Relaxed structures from a DFT study of ZrC (Fm-3m); in tension along [100]

They can include metastable forms, forms that only their symmetry keeps from distorting, and reference structures, such as a clean host or a free molecule. Many lattices were held, and may come from another functional.

The crystal (ZrC), relaxed in r2SCAN with its tensile strain held at 1% and its other strains free:
{"group": "I4/mmm", "cell": {"a": 3.326, "c": 4.759}, "sites": [["C", "2b", 0, 0, 0.5], ["Zr", "2a", 0, 0, 0]]}

The crystal (ZrC), relaxed in r2SCAN with its tensile strain held at 2.5% and its other strains free:
{"group": "I4/mmm", "cell": {"a": 3.317, "c": 4.83}, "sites": [["C", "2b", 0, 0, 0.5], ["Zr", "2a", 0, 0, 0]]}

The crystal (ZrC), relaxed in r2SCAN with its tensile strain held at 5% and its other strains free:
{"group": "I4/mmm", "cell": {"a": 3.304, "c": 4.948}, "sites": [["C", "2b", 0, 0, 0.5], ["Zr", "2a", 0, 0, 0]]}

The crystal (ZrC), relaxed in r2SCAN with its tensile strain held at 7.5% and its other strains free:
{"group": "I4/mmm", "cell": {"a": 3.292, "c": 5.065}, "sites": [["C", "2b", 0, 0, 0.5], ["Zr", "2a", 0, 0, 0]]}

The crystal (ZrC), relaxed in r2SCAN with its tensile strain held at 10% and its other strains free:
{"group": "I4/mmm", "cell": {"a": 3.281, "c": 5.183}, "sites": [["C", "2b", 0, 0, 0.5], ["Zr", "2a", 0, 0, 0]]}

The crystal (ZrC), relaxed in r2SCAN with its tensile strain held at 12.5% and its other strains free:
{"group": "I4/mmm", "cell": {"a": 3.272, "c": 5.301}, "sites": [["C", "2b", 0, 0, 0.5], ["Zr", "2a", 0, 0, 0]]}

The crystal (ZrC), relaxed in r2SCAN with its tensile strain held at 15% and its other strains free:
{"group": "I4/mmm", "cell": {"a": 3.264, "c": 5.419}, "sites": [["C", "2b", 0, 0, 0.5], ["Zr", "2a", 0, 0, 0]]}

The crystal (ZrC), relaxed in r2SCAN with its tensile strain held at 17.5% and its other strains free:
{"group": "I4/mmm", "cell": {"a": 3.257, "c": 5.537}, "sites": [["C", "2b", 0, 0, 0.5], ["Zr", "2a", 0, 0, 0]]}

The crystal (ZrC), relaxed in r2SCAN with its tensile strain held at 22.5% and its other strains free:
{"group": "I4/mmm", "cell": {"a": 3.245, "c": 5.772}, "sites": [["C", "2b", 0, 0, 0.5], ["Zr", "2a", 0, 0, 0]]}

The crystal (ZrC), relaxed in r2SCAN with its tensile strain held at 25% and its other strains free:
{"group": "I4/mmm", "cell": {"a": 3.241, "c": 5.89}, "sites": [["C", "2b", 0, 0, 0.5], ["Zr", "2a", 0, 0, 0]]}

The crystal (ZrC), relaxed in r2SCAN with its tensile strain held at 27.5% and its other strains free:
{"group": "I4/mmm", "cell": {"a": 3.236, "c": 6.008}, "sites": [["C", "2b", 0, 0, 0.5], ["Zr", "2a", 0, 0, 0]]}

The crystal (ZrC), relaxed in r2SCAN with its tensile strain held at 20% and its other strains free:
{"group": "I4/mmm", "cell": {"a": 3.251, "c": 5.654}, "sites": [["C", "2b", 0, 0, 0.5], ["Zr", "2a", 0, 0, 0]]}

The crystal (ZrC), relaxed in PBEsol with its tensile strain held at 1% and its other strains free:
{"group": "I4/mmm", "cell": {"a": 3.297, "c": 4.718}, "sites": [["C", "2b", 0, 0, 0.5], ["Zr", "2a", 0, 0, 0]]}

The crystal (ZrC), relaxed in PBEsol with its tensile strain held at 2.5% and its other strains free:
{"group": "I4/mmm", "cell": {"a": 3.289, "c": 4.788}, "sites": [["C", "2b", 0, 0, 0.5], ["Zr", "2a", 0, 0, 0]]}

The crystal (ZrC), relaxed in PBEsol with its tensile strain held at 5% and its other strains free:
{"group": "I4/mmm", "cell": {"a": 3.276, "c": 4.904}, "sites": [["C", "2b", 0, 0, 0.5], ["Zr", "2a", 0, 0, 0]]}

The crystal (ZrC), relaxed in PBEsol with its tensile strain held at 7.5% and its other strains free:
{"group": "I4/mmm", "cell": {"a": 3.265, "c": 5.021}, "sites": [["C", "2b", 0, 0, 0.5], ["Zr", "2a", 0, 0, 0]]}

The crystal (ZrC), relaxed in PBEsol with its tensile strain held at 10% and its other strains free:
{"group": "I4/mmm", "cell": {"a": 3.256, "c": 5.138}, "sites": [["C", "2b", 0, 0, 0.5], ["Zr", "2a", 0, 0, 0]]}

The crystal (ZrC), relaxed in PBEsol with its tensile strain held at 12.5% and its other strains free:
{"group": "I4/mmm", "cell": {"a": 3.247, "c": 5.255}, "sites": [["C", "2b", 0, 0, 0.5], ["Zr", "2a", 0, 0, 0]]}

The crystal (ZrC), relaxed in PBEsol with its tensile strain held at 15% and its other strains free:
{"group": "I4/mmm", "cell": {"a": 3.24, "c": 5.371}, "sites": [["C", "2b", 0, 0, 0.5], ["Zr", "2a", 0, 0, 0]]}

The crystal (ZrC), relaxed in PBEsol with its tensile strain held at 17.5% and its other strains free:
{"group": "I4/mmm", "cell": {"a": 3.234, "c": 5.488}, "sites": [["C", "2b", 0, 0, 0.5], ["Zr", "2a", 0, 0, 0]]}

The crystal (ZrC), relaxed in PBEsol with its tensile strain held at 22.5% and its other strains free:
{"group": "I4/mmm", "cell": {"a": 3.224, "c": 5.722}, "sites": [["C", "2b", 0, 0, 0.5], ["Zr", "2a", 0, 0, 0]]}

The crystal (ZrC), relaxed in PBEsol with its tensile strain held at 25% and its other strains free:
{"group": "I4/mmm", "cell": {"a": 3.219, "c": 5.838}, "sites": [["C", "2b", 0, 0, 0.5], ["Zr", "2a", 0, 0, 0]]}

The crystal (ZrC), relaxed in PBEsol with its tensile strain held at 20% and its other strains free:
{"group": "I4/mmm", "cell": {"a": 3.228, "c": 5.605}, "sites": [["C", "2b", 0, 0, 0.5], ["Zr", "2a", 0, 0, 0]]}

The crystal (ZrC), relaxed in RPBE with its tensile strain held at 1% and its other strains free:
{"group": "I4/mmm", "cell": {"a": 3.341, "c": 4.781}, "sites": [["C", "2b", 0, 0, 0.5], ["Zr", "2a", 0, 0, 0]]}

The crystal (ZrC), relaxed in RPBE with its tensile strain held at 2.5% and its other strains free:
{"group": "I4/mmm", "cell": {"a": 3.332, "c": 4.852}, "sites": [["C", "2b", 0, 0, 0.5], ["Zr", "2a", 0, 0, 0]]}

The crystal (ZrC), relaxed in RPBE with its tensile strain held at 5% and its other strains free:
{"group": "I4/mmm", "cell": {"a": 3.319, "c": 4.97}, "sites": [["C", "2b", 0, 0, 0.5], ["Zr", "2a", 0, 0, 0]]}

The crystal (ZrC), relaxed in RPBE with its tensile strain held at 7.5% and its other strains free:
{"group": "I4/mmm", "cell": {"a": 3.306, "c": 5.089}, "sites": [["C", "2b", 0, 0, 0.5], ["Zr", "2a", 0, 0, 0]]}

The crystal (ZrC), relaxed in RPBE with its tensile strain held at 10% and its other strains free:
{"group": "I4/mmm", "cell": {"a": 3.296, "c": 5.207}, "sites": [["C", "2b", 0, 0, 0.5], ["Zr", "2a", 0, 0, 0]]}

The crystal (ZrC), relaxed in RPBE with its tensile strain held at 12.5% and its other strains free:
{"group": "I4/mmm", "cell": {"a": 3.287, "c": 5.325}, "sites": [["C", "2b", 0, 0, 0.5], ["Zr", "2a", 0, 0, 0]]}

The crystal (ZrC), relaxed in RPBE with its tensile strain held at 15% and its other strains free:
{"group": "I4/mmm", "cell": {"a": 3.279, "c": 5.444}, "sites": [["C", "2b", 0, 0, 0.5], ["Zr", "2a", 0, 0, 0]]}

The crystal (ZrC), relaxed in RPBE with its tensile strain held at 17.5% and its other strains free:
{"group": "I4/mmm", "cell": {"a": 3.272, "c": 5.562}, "sites": [["C", "2b", 0, 0, 0.5], ["Zr", "2a", 0, 0, 0]]}

The crystal (ZrC), relaxed in RPBE with its tensile strain held at 22.5% and its other strains free:
{"group": "I4/mmm", "cell": {"a": 3.261, "c": 5.799}, "sites": [["C", "2b", 0, 0, 0.5], ["Zr", "2a", 0, 0, 0]]}

The crystal (ZrC), relaxed in RPBE with its tensile strain held at 25% and its other strains free:
{"group": "I4/mmm", "cell": {"a": 3.256, "c": 5.917}, "sites": [["C", "2b", 0, 0, 0.5], ["Zr", "2a", 0, 0, 0]]}

The crystal (ZrC), relaxed in RPBE with its tensile strain held at 20% and its other strains free:
{"group": "I4/mmm", "cell": {"a": 3.266, "c": 5.68}, "sites": [["C", "2b", 0, 0, 0.5], ["Zr", "2a", 0, 0, 0]]}
